AuInAsCl (Pmn21)
functional: SevenNet-l3i5 (machine-learned potential)
volume: 24 Å³ per atom

Al3GaAs4 (Cm)
functional: MACE-MPA-0 (machine-learned potential)
volume: 24 Å³ per atom